Calculated properties

According to PBE0-D3(BJ)/SMD//B3LYP-D4, NH3 + SiH(OSiH3)3 → Si(NH2)(OSiH3)3 + H2 (in water) (1 M undissociated species in pure water, implicit solvent only) (remark: checked against only a few measurements) has a reaction Gibbs energy ΔrG at 25 °C of -36.5 kJ/mol.
According to LC-ωPBE-D3(BJ)/SMD//B3LYP-D4, the aqueous reaction HOOCCOOH + Ga(OH)2(OGa(OH)2(H2O))(H2O) → Ga(OH)2(OC(O)(C(O)(OH)))(H2O) + Ga(OH)3(H2O) (undissociated molecules at 1 mol/L in pure water, no explicit solvent) (remark: checked against only a few measurements) has a reaction Gibbs energy ΔrG at 25 °C of 16.6 kJ/mol.
At the PBE0-D3(BJ)/SMD//B3LYP-D4 level, the aqueous reaction Si(OH)3(OCH2CH3) + H2O → CH3CH2OH + Si(OH)4 (undissociated molecules at 1 mol/L in pure water, no explicit solvent) (remark: checked against only a few measurements) shows a reaction Gibbs energy ΔrG at 25 °C of -10.3 kJ/mol.
According to PBE0-D3(BJ)/SMD//B3LYP-D4, the aqueous reaction Si(CH3)3(NHSi(OH)3) + H3PO4 → Si(CH3)3(NH2) + Si(OH)3(OP(O)(OH)2) (1 M undissociated species in pure water, implicit solvent only) (remark: checked against only a few measurements) has a reaction Gibbs energy ΔrG at 25 °C of -25.1 kJ/mol.
According to r²SCAN-D4/SMD//B3LYP-D4, H2O + Si(OH)3(OGe(OH)3) → Si(OH)4 + Ge(OH)4 (in water) (1 M undissociated species in pure water, implicit solvent only) (remark: checked against only a few measurements) has a reaction Gibbs energy ΔrG at 25 °C of -5.4 kJ/mol.
According to DLPNO-CCSD(T)/CBS//B3LYP-D4 plus ωB97M-V/SMD solvation, H2O2 + SiF2(OH)(SiH3) → H2O + SiF2(OH)(OSiH3) (in water) (1 M undissociated species in pure water, implicit solvent only) (remark: checked against only a few measurements) has a reaction Gibbs energy ΔrG at 25 °C of -551.2 kJ/mol.
According to r²SCAN-D4/SMD//B3LYP-D4, the aqueous reaction HF + Zn(OH)(OGa(OH)2(H2O))(H2O)2 → GaF(OH)2(H2O) + Zn(OH)2(H2O)2 (undissociated molecules at 1 mol/L in pure water, no explicit solvent) (remark: checked against only a few measurements; the continuum hydrates HF too weakly) has a reaction Gibbs energy ΔrG at 25 °C of 28.4 kJ/mol.
At the ωB97M-V/SMD//B3LYP-D4 level, HF + SiH(OH)(SiH3)2 → SiHF(SiH3)2 + H2O (in water) (1 M undissociated species in pure water, implicit solvent only) (remark: checked against only a few measurements; the continuum hydrates HF too weakly) shows a reaction Gibbs energy ΔrG at 25 °C of -32.0 kJ/mol and an electronic energy of reaction of -40.6 kJ/mol.
According to PBE0-D3(BJ)/SMD//B3LYP-D4, H2O2 + GeH(SiH3)3 → H2O + Ge(OH)(SiH3)3 (in water) (1 M undissociated species in pure water, implicit solvent only) (remark: checked against only a few measurements) has a reaction Gibbs energy ΔrG at 25 °C of -335.9 kJ/mol.
According to LC-ωPBE-D3(BJ)/SMD//B3LYP-D4, the aqueous reaction Si(OCH3)3(CH2OC(O)(C(CH3)(=CH2))) + H2O → Si(OH)(OCH3)2(CH2OC(O)(C(CH3)(=CH2))) + CH3OH (1 M undissociated species in pure water, implicit solvent only) (remark: checked against only a few measurements) has a reaction Gibbs energy ΔrG at 25 °C of -13.7 kJ/mol.
At the r²SCAN-D4/SMD//B3LYP-D4 level, HF + SiF3(OB(OH)2) → SiF4 + B(OH)3 (in water) (1 M undissociated species in pure water, implicit solvent only) (remark: ωB97M-V favors borates' fluorination far too much, to judge by measurements; the continuum hydrates HF too weakly) shows a reaction Gibbs energy ΔrG at 25 °C of -29.8 kJ/mol.
At the ωB97M-V/SMD//B3LYP-D4 level, H2O2 + SiCl(SiH3)3 → HCl + Si(OOH)(SiH3)3 (in water) (1 M undissociated species in pure water, implicit solvent only) (remark: checked against only a few measurements) shows a reaction Gibbs energy ΔrG at 25 °C of 35.7 kJ/mol and an electronic energy of reaction of 38.4 kJ/mol.
At the PBE0-D3(BJ)/SMD//B3LYP-D4 level, the aqueous reaction Si(OH)3(CH2CH3) + HF → CH3(CH3) + SiF(OH)3 (undissociated molecules at 1 mol/L in pure water, no explicit solvent) (remark: checked against only a few measurements; the continuum hydrates HF too weakly) shows a reaction Gibbs energy ΔrG at 25 °C of -134.4 kJ/mol.
According to r²SCAN-D4/SMD//B3LYP-D4, Si(NH2)(OSiH3)3 + H2O → Si(OH)(NH2)(OSiH3)2 + SiH3(OH) (in water) (1 M undissociated species in pure water, implicit solvent only) (remark: checked against only a few measurements) has a reaction Gibbs energy ΔrG at 25 °C of 4.0 kJ/mol.
At the PBE0-D3(BJ)/SMD//B3LYP-D4 level, the aqueous reaction H2O2 + Si(OH)(AsH2)(SiH3)2 → H2O + Si(OH)(AsH2)(SiH3)(OSiH3) (undissociated molecules at 1 mol/L in pure water, no explicit solvent) (remark: checked against only a few measurements) shows a reaction Gibbs energy ΔrG at 25 °C of -494.9 kJ/mol.
At the DLPNO-CCSD(T)/CBS//B3LYP-D4 plus ωB97M-V/SMD solvation level, H3PO4 + GeH2(OH)(GeH3) → H2O + P(O)(OH)2(OGeH2GeH3) (in water) (1 M undissociated species in pure water, implicit solvent only) (remark: checked against only a few measurements) shows a reaction Gibbs energy ΔrG at 25 °C of -15.8 kJ/mol.
At the ωB97M-V/SMD//B3LYP-D4 level, H2O2(aq) + Ga(OH)2(OGa(OH)2(H2O))(H2O)(aq) → Ga(OH)2(OOH)(H2O)(aq) + Ga(OH)3(H2O)(aq) (1 M undissociated species in pure water, implicit solvent only) (remark: checked against only a few measurements) shows a reaction Gibbs energy ΔrG at 25 °C of 47.5 kJ/mol and an electronic energy of reaction of 59.3 kJ/mol.
At the LC-ωPBE-D3(BJ)/SMD//B3LYP-D4 level, the aqueous reaction H2O + Zr(OH)3(OZr(OH)3) → Zr(OH)4 + Zr(OH)4 (undissociated molecules at 1 mol/L in pure water, no explicit solvent) (remark: checked against only a few measurements) shows a reaction Gibbs energy ΔrG at 25 °C of 4.0 kJ/mol.
At the r²SCAN-D4/SMD//B3LYP-D4 level, HF(aq) + Zn(OH)(OZn(OH)(H2O)2)(H2O)2(aq) → ZnF(OH)(H2O)2(aq) + Zn(OH)2(H2O)2(aq) (1 M undissociated species in pure water, implicit solvent only) (remark: checked against only a few measurements; the continuum hydrates HF too weakly) shows a reaction Gibbs energy ΔrG at 25 °C of 8.8 kJ/mol.
According to PBE0-D3(BJ)/SMD//B3LYP-D4, the aqueous reaction HF + SiH(OH)(GeH3)(SiH3) → SiF(OH)(GeH3)(SiH3) + H2 (undissociated molecules at 1 mol/L in pure water, no explicit solvent) (remark: checked against only a few measurements; the continuum hydrates HF too weakly) has a reaction Gibbs energy ΔrG at 25 °C of -98.3 kJ/mol.
At the ωB97M-V/SMD//B3LYP-D4 level, HCl + GeH2(GeH3)2 → GeH2Cl(GeH3) + GeH4 (in water) (1 M undissociated species in pure water, implicit solvent only) (remark: checked against only a few measurements) shows a reaction Gibbs energy ΔrG at 25 °C of -45.0 kJ/mol and an electronic energy of reaction of -40.9 kJ/mol.
According to ωB97M-V/SMD//B3LYP-D4, HCl + Si(OH)2(OSiH3)2 → SiH3(OH) + SiCl(OH)2(OSiH3) (in water) (1 M undissociated species in pure water, implicit solvent only) (remark: checked against only a few measurements) has a reaction Gibbs energy ΔrG at 25 °C of 17.8 kJ/mol and an electronic energy of reaction of 16.7 kJ/mol.
According to ωB97M-V/SMD//B3LYP-D4, HF + SiH3Cl → HCl + SiH3F (in water) (1 M undissociated species in pure water, implicit solvent only) (remark: checked against only a few measurements; the continuum hydrates HF too weakly) has a reaction Gibbs energy ΔrG at 25 °C of -26.6 kJ/mol and an electronic energy of reaction of -22.4 kJ/mol.
At the PBE0-D3(BJ)/SMD//B3LYP-D4 level, the aqueous-phase process SiF(SiH3)3 + H3PO4 → HF + Si(SiH3)3(OP(O)(OH)2) (1 M undissociated species in pure water, implicit solvent only) (remark: checked against only a few measurements; the continuum hydrates HF too weakly) shows a reaction Gibbs energy ΔrG at 25 °C of 29.1 kJ/mol.